Simulation summary

We ran TM on NbPt in Pmma and found that its E_form is -0.64 eV/atom.